compound	space group	case	functional	perpendicular offset Δz of Cl above the highest-lying atom of the film [Å]	shortest Cl–Ir adsorbate–substrate distance [Å]
iridium (Ir)	Fm-3m	freestanding 1.16 nm thick membrane with (100) surface orientation, made, 6 layers of atoms, upper face decorated with ordered chlorine adatoms at an areal density of 6.7 nm⁻²	r2SCAN meta-GGA	1.94	2.40